First-principles data

| compound | case | theory | remark | energy cost of removal at the easiest site found, with any ligands abstracted from the surface [eV] |
|---|---|---|---|---|
| F-exchanged Si(111):Cl (one Cl per top Si atom) with 5.2 Cl per nm² converted to F | removal of one surface atom as SiF2(g), 1.15 nm² cell | HSE06//r2SCAN+rVV10 | not checked against measurements; an upper bound | 5.14 |